DFT results

gaseous GeH3(OiPr), name: isopropoxygermane by ωB97X-D3(BJ) -> largest H-Ge-O angle 111 degrees